Calculated properties

Calculations on the (21-34) surface of Li2Mg12ScAlO16 in R-3m with r2SCAN+rVV10 yield a surface formation energy of 1.93 J/m2.
Calculations on a (201)-oriented surface of TaNiIr intermetallic in Pnma, orthorhombic (no spin) with r²SCAN yield a surface formation energy of 2.64 J/m2.
Calculations on the (111) surface of YIr3B in Pm-3m with r2SCAN+rVV10 yield a surface formation energy of 2.42 J/m2.
With r2SCAN+rVV10, we obtain for the (011) surface of Rb2SnTe4 in P21/c a surface formation energy of 0.16 J/m2.